DFT results

1. Cl6Cs2HgPd (space group I4/mmm): r2SCAN+rVV10 formation energy -1.48 eV/atom